Simulation summary

compound; space group; case; functional; remark; E_vac − EF [eV]; experiment
nickel monosilicide (NiSi); -; (001)-cut slab, thickness of about 11 Å, with substitution of the outermost Ni by Pt; optB86b-vdW; -; 4.76; -
(0 0 1) B1 yttrium monosulfide surface; -; film 10.9 angstroms in thickness; r2SCAN; -; 2.34; -
Ag; -; (11-20) film, about 7 Å thick, with Cu for the outermost Ag; PBEsol; -; 4.44; -
(1 0 0) MoSi2-type Al2Fe surface; -; film 4.5 angstroms in thickness; PBE; doubtful; 4.20; -
(0 1 0) C4HfNb2Ti surface; C2/m; film 6.3 angstroms in thickness; r2SCAN; -; 3.78; -
(10-11) Co6Ge6Ti surface; P6/mmm; film 11.4 angstroms in thickness; PBE; -; 4.81; -
(0 0 1) rocksalt silicon carbide surface; -; film 12.2 angstroms in thickness; PBE+D3; -; 4.51; SiC (phase not stated): work function 4.4 eV
(10-10) h-zirconium ruthenium phosphide surface; -; film 5.6 angstroms in thickness; PBEsol; -; 3.65; -